{"compound": "Cu1 Ni2 Pd2", "space_group": "Cmcm, no. 63", "method": "DFT-LDA", "remark": "doubtful: it includes the strain energy of another functional's geometry", "energy of mixing from Pd4Cu and Ni4Cu in the I4/mmm structure [meV/atom]": 54.39}